formula & space group & theory & result \\
\hline
orthorhombic Sr4SnS5 & Imm2 & HSE06 & calculated band gap 1.21 eV \\
KGeAs & P3m1 & r2SCAN+rVV10 & magnetization M 0.00 μB/atom \\
hexagonal DyRh3B2 & P6/mmm & isotropic Eliashberg theory in r2SCAN & superconducting critical temperature Tc from the isotropic Eliashberg equations 4.5 K \\
rhombohedral Tl2SnO2 & R-3m & rev-vdW-DF2 & magnetization M 0.00 μB/atom \\
tetragonal NaBa2TlPo4 & I-42m & r2SCAN+rVV10 & D_calc 7.52 g/cm3; signed distance to the hull of all other phases (positive above) 58 meV atom⁻¹; crystal binding energy relative to isolated atoms 3.32 eV per atom \\
hexagonal KLiBeH4 & P6_3 & r2SCAN & heat of formation -0.36 eV per atom \\
NaPdH & P213 & r2SCAN & D_calc 5.62 g/cm3; signed distance to the hull of all other phases (positive above) 96 meV atom⁻¹; crystal binding energy relative to isolated atoms 2.69 eV per atom \\
monoclinic Hg3Ta2O2F8 & C2/m & r2SCAN+rVV10 & volume per atom 19.4 Å³ per atom \\
trigonal Pd2GeTe6 & P-3m1 & r2SCAN & D_calc 7.48 g/cm3; signed distance to the hull of all other phases (positive above) 34 meV atom⁻¹; crystal binding energy relative to isolated atoms 3.06 eV per atom; DOS at the Fermi level 0.44 per eV per atom \\
orthorhombic Li3AuS2 & Ibam & r2SCAN+rVV10 & D_calc 4.64 g/cm3; signed distance to the hull of all other phases (positive above) -4 meV atom⁻¹; crystal binding energy relative to isolated atoms 3.63 eV per atom \\
hexagonal HfAuSn & P6_3mc & r2SCAN & transport spin polarisation Pt (negative for minority spin) 0.0 % \\
tetragonal Zr3Tl4 & P4/mbm & r2SCAN, from the Fermi surface & average plasma frequency 2.33 eV \\
rhombohedral CsTl(NO3)2 & R3m & r2SCAN, of the electrons alone, at long wavelengths & refractive index 1.598; Δn 0.229 \\
orthorhombic Sc(SO4)Cl & Pnma & HSE06 & calculated band gap 5.89 eV \\
monoclinic CaPbHgO4 & P2/m & r2SCAN & high-frequency dielectric constant 5.67; lowest optical phonon frequency at Γ 50 cm^-1; highest phonon frequency at Γ with the non-analytical term correction 536 cm^-1; average frequency ω_avg of the polar lattice vibrations 131 cm^-1 \\
monoclinic KBi(IO3)4 & Cc & HSE06 & calculated lowest direct bandgap 4.47 eV \\